DFT results

HgCuAgSiS4 in I-4, (100) surface plane, 5.5 Å thick / HSEsol / calculated smallest direct gap 2.180 eV
LaKSiSe4 in P21, silicon-site bismuth (Bi(Si)), substitution level 1/4 / r2SCAN+rVV10 (remark: doubtful: it includes the strain energy of another functional's geometry) / substitutional energy 2.66 eV